amorphous GaZnO_x (Ga/Zn = 1/5), H atom (of a hydroxyl; nearest O at 0.968 and 2.34 Å; its O has Zn at 1.98 Å (which has 4 O), Zn at 2.04 Å (4 O); H at 1.86 Å) at an O vacancy holding two H (charge +2; as one H on metal and a hydroxyl; the missing O was bonded to 2 Ga and 1 Zn; nearest metals Ga at 1.4 Å, Zn at 1.9 Å, Ga at 2.3 Å, Zn at 3.6 Å and Zn at 3.6 Å)
functional: r2SCAN
remark: such values missed their lab check, which had only other elements; a learned potential made the glass; includes a lasting rearrangement of the glass
C_Q(²H): 0.292 MHz
electric field gradient asymmetry parameter: 0.03